Calculated properties

r2SCAN gives a neutral Co-on-vanadium antisite defect in CoRhV₆ (space group Pm3̄) (32-atom supercell, referenced to the pure elements) a defect formation energy of 0.79 eV.